| Compound | Space group | System | Method | Ground-state partial charge on hafnium from Bader analysis [e] | Change in Hf Bader charge relative to the perfect crystal [e] |
|---|---|---|---|---|---|
| monoclinic HfO2 | P21/c | interstitial B, charge +1, atom: Hf with 7 O at 2.04 to 2.19 Å and 1 B at 2.57 Å, 2.6 Å from the defect | r2SCAN | 2.62 | -0.03 |